{"formula": "GaMg2AgTe4", "sg": "#121", "xc": "r2SCAN+rVV10", "rms displacement along one axis at 298 K (Ag) [Å]": 0.174, "rms displacement along one axis at 298 K (Mg) [Å]": 0.142, "rms displacement along one axis at 298 K (Ga) [Å]": 0.124, "rms displacement along one axis at 298 K (Te) [Å]": 0.128}
{"formula": "GeAsSe", "sg": "Pnna", "case": "As 3d core level, reference: arsenic, in space group 166", "xc": "r²SCAN", "binding energy from the valence band top [eV]": 40.43, "binding energy shift [eV]": -1.27, "initial state part of the shift [eV]": -1.60, "screening part of the shift [eV]": 0.33}
{"formula": "B2 AlRh", "xc": "r2SCAN+SOC", "remark": "The undoped crystal's own electrons and holes change the coefficient by 10 μV/K or more up to 10²¹ per cm³ at 300 K, up to 10²¹ at 600 K and up to 10²¹ at 900 K, and the second set's often at heavier doping and lower temperature too. Those values, of which some even have their sign reversed, hang on the overlap, and on giving electrons and holes the same relaxation time. HSE06 gives these bands no gap", "undoped Seebeck coefficient with scattering by density of states (300 K) [μV/K]": 10, "undoped Seebeck coefficient with scattering by density of states (600 K) [μV/K]": 21, "undoped Seebeck coefficient with scattering by density of states (900 K) [μV/K]": 29}
{"formula": "NaCo(SO4)F·2H2O", "sg": "#11", "xc": "r2SCAN+U and HSE06", "static dielectric constant": 6.8}